Computed values

Q: What does r2SCAN meta-GGA give for LaFePdSb₂ (space group No. 11)?
A: The average atomic basin volume of lanthanum from Bader analysis is 22.9 Å3, the average atomic basin volume of iron from Bader analysis is 15.0 Å3, the average atomic basin volume of palladium from Bader analysis is 20.8 Å3 and the average atomic basin volume of antimony from Bader analysis is 26.5 Å3.